| formula | symmetry | method | result |
|---|---|---|---|
| Ta₃NiB₃ | Cmcm | r2SCAN | volume per atom 11.1 Å³/atom |
| AgCoPO₄ | P1̄ | r2SCAN+U+rVV10 | maximum local moment m_max 2.61 μB; saturation magnetization 0.00 T; min(E_non-FM) − EFM -4 meV per magnetic atom |